K3TeF (Pm-3m) / r2SCAN / atomic volume 29.0 Å3/atom
YAcNa2Te4 (P2/m) / HSE06 / hole conductivity effective mass (directional harmonic mean) 0.467 m₀
Ag2AuPt (R3m) / SOGGA (remark: doubtful: it includes the strain energy of another functional's geometry) / heat of formation -0.01 eV per atom
AuRh2Co (I-4m2) / PBEsol / heat of formation 0.20 eV per atom